With r²SCAN+rVV10, we obtain for beta-Cu2HgI4 a B0 of 25 GPa.